Calculated properties

Q: What does r²SCAN give for AuDyIn in P6̄2m?
A: The Dy 5d contribution to N(E_F) in states per eV per Dy atom is 0.51, the Au 5d contribution to N(E_F) in states per eV per Au atom is 0.054, the In 5s contribution to N(E_F) in states per eV per In atom is 0.023 and the In 5p contribution to N(E_F) in states per eV per In atom is 0.26.

Q: What does r²SCAN give for BaZn₅ in Cmcm?
A: The electric field gradient (EFG) V_zz at barium nuclei is -7.83 ×10²¹ V/m², the Ba-site field-gradient asymmetry parameter is 0.57, the magnitude of C_Q(Ba) is 44.7 MHz and the maximum barium nuclear quadrupole resonance (NQR) frequency is 23.5 MHz.